Simulation summary

sudburyite (palladium antimonide), (10-10) surface plane, film thickness 10.6 Å
functional: DFT (PBE)
average DOS within approximately ±0.2 eV of the Fermi level: 0.640 states/eV per atom

strontium carbide-I, (110) surface plane, film thickness 5.8 Å
functional: HSE06@PBE
calculated energy band gap: 3.3 eV